Crystal, Space group, Case, Theory, Result
Ta2MoAu, Fm-3m, -, LDA, mean density of states in a window of roughly ±0.2 eV centred on EF 0.701 states/eV per atom; average band velocity magnitude at EF 4.255 10⁵ m/s; c11 234.3 GPa; c12 247.8 GPa; c44 99.48 GPa
hexagonal IrSb, "P63/mmc, no. 194", "uniaxially strained by +3.6% along [1-100], zero transverse strain", r2SCAN, mean density of states in a window of roughly ±0.2 eV centred on EF 0.486 states/eV per atom; average band velocity magnitude at EF 7.460 10⁵ m/s; energy relative to the unstrained structure 18.59 meV atom⁻¹; uniaxial tensile stress (negative in compression) 8.216 GPa
Sc3PdGa2, P4/mmm, -, LDA, mean density of states in a window of roughly ±0.2 eV centred on EF 0.483 states/eV per atom
orthorhombic RhW, "Pmma, no. 51", -, optB86b-vdW, mean density of states in a window of roughly ±0.2 eV centred on EF 0.744 states/eV per atom; average band velocity magnitude at EF 5.005 10⁵ m/s
RbRaF6, Pm-3, -1% uniaxial strain along [001], mBEEF, mean density of states in a window of roughly ±0.2 eV centred on EF 1.383 states/eV per atom
LaZnGa2, R-3m, -, AM05, mean density of states in a window of roughly ±0.2 eV centred on EF 0.374 states/eV per atom; average band velocity magnitude at EF 5.758 10⁵ m/s
2H-NbS2, -, +2% [11-20] uniaxial strain, HSE06+D3(BJ), mean density of states in a window of roughly ±0.2 eV centred on EF 0.717 states/eV per atom; energy relative to the unstrained structure 4.278 meV atom⁻¹; uniaxial tensile stress (negative in compression) 3.447 GPa
tetragonal W5TiSi4, "P4/mmm, no. 123", -, r2SCAN, mean density of states in a window of roughly ±0.2 eV centred on EF 0.728 states/eV per atom
rhombohedral perovskite CuLaO3, -, +2.4% [0001] uniaxial strain, AM05, mean density of states in a window of roughly ±0.2 eV centred on EF 0.278 states/eV per atom
tetragonal Ir2Zr2La, "I4/mmm, no. 139", lattice parameters set to LaTa2Ir2 values, HSE06, mean density of states in a window of roughly ±0.2 eV centred on EF 0.562 states/eV per atom
TaPtGa, P63/mmc, -, r²SCAN+SOC, mean density of states in a window of roughly ±0.2 eV centred on EF 0.622 states/eV per atom
TaTiMoS6, P3m1, -, mBEEF, mean density of states in a window of roughly ±0.2 eV centred on EF 0.410 states/eV per atom
CaAlSb, I4/mmm, -, PBEsol, mean density of states in a window of roughly ±0.2 eV centred on EF 0.471 states/eV per atom; c11 62.68 GPa; c12 60.09 GPa; c13 21.37 GPa; c33 89.70 GPa; c44 17.77 GPa
orthorhombic CuAuCa, "Imm2, no. 44", -, LDA, mean density of states in a window of roughly ±0.2 eV centred on EF 0.355 states/eV per atom
rhombohedral Sn2AsSe, "R-3m, no. 166", lattice parameters set to Sn2AsTe values, PBEsol, mean density of states in a window of roughly ±0.2 eV centred on EF 0.621 states/eV per atom
hexagonal V2Ta3CN4, "P-6m2, no. 187", -, r²SCAN-L, mean density of states in a window of roughly ±0.2 eV centred on EF 0.401 states/eV per atom